According to hybrid DFT (HSE06), an Al atom (bonded to 4 O at 1.70 to 1.89 Å; 2.9 Å from the defect's centre; 3.2 Å into the amorphous Al2O3 from the interface) at an O vacancy with added 2 H (charge +2; 0.4 Å into the amorphous Al2O3 from the interface) in a stack of amorphous Al2O3 on an amorphous SiO2 substrate (remark: one small model of the interface; includes a wider rearrangement of the stack) has an intrinsic-atomic-orbital (IAO) charge of Al (ground state) of 1.38 e.
At the hybrid DFT (HSE06) level, an Al atom (bonded to 4 O at 1.80 to 1.88 Å; 1.9 Å from the defect's centre; 4.1 Å into the amorphous Al2O3 from the interface) at an O vacancy (charge +1; spin moment 1 μB; 4.4 Å into the amorphous Al2O3 from the interface) in a stack of Al2O3 (amorphous) on Ga2O3(-201) (β phase) (remark: one small model of the interface; the glass has partly ordered) shows an intrinsic-atomic-orbital (IAO) charge of Al (ground state) of 1.09 e.
At the hybrid DFT (HSE06) level, an Al atom (bonded to 5 O at 1.81 to 1.96 Å; 3.4 Å from the defect's centre; 2.3 Å into the amorphous Al2O3 from the interface) at interstitial O (charge +2; spin moment 2 μB; 0.6 Å into the amorphous Al2O3 from the interface) in a stack of orthorhombic-phase (100) Hf0.5Zr0.5O2 on top of a-Al2O3 (remark: one small model of the interface; the alloy is an ordered stand-in; a lower structure may be missing) shows an intrinsic-atomic-orbital (IAO) charge of Al (ground state) of 1.32 e.
At the hybrid DFT (HSE06) level, an Al atom (bonded to 1 F at 1.71 Å and 4 O at 1.82 to 2.05 Å; bonded to the added F; 2.2 Å into the amorphous Al2O3 from the interface) at an As dangling bond (backed by one As, one Ga and one In) with added F (charge -1; spin moment 1 μB; 0.2 Å into the In0.5Ga0.5As from the interface) in a stack of Al2O3/As-terminated In0.5Ga0.5As(001) (remark: one small model of the interface; the alloy is an ordered stand-in; the passivant doesn't stay bonded at the defect; the defect has rebonded away from its first site) shows an intrinsic-atomic-orbital (IAO) charge of Al (ground state) of 1.38 e.